Calculated properties

Fr2NaAmI6 (Fm-3m) was studied in r²SCAN+rVV10, where its effective valence band density of states (300 K) equals 1.6e+20 cm^-3, its spacing between the uppermost valence band and the next one of like spin equals 0.00 eV and its energy distance to the opposite-spin VBM equals 0.41 eV.

Within DFT-r2SCAN, CuV2O6 (P-1) is found to have an effective valence band density of states (300 K) of 3.9e+20 cm^-3, a spacing between the uppermost valence band and the next one of like spin of 0.54 eV and an energy distance to the opposite-spin VBM of 0.28 eV.